[r²SCAN+SOC] ZnNbF6 (R-3), neutral Nb vacancy, 32-atom cell: electronic DOS in a window of about ±0.4 eV centered on the Fermi energy = 0.768 states/eV per atom
[HSE] Ir₃B₂ (Fdd2, orthorhombic), (010) surface plane, 6.0 Å film: electron work function = 5.2 eV
[PET-MAD-S 1.6 (machine-learned potential)] Ti₃Se₄ (C2/m, monoclinic), (010) surface plane, 5.2 Å film: specific surface energy = 0.8 J/m²
[HSEsol] BaSrAgBi (F-43m), (110) surface, 5.7 Å film: electron affinity χ = 2.5 eV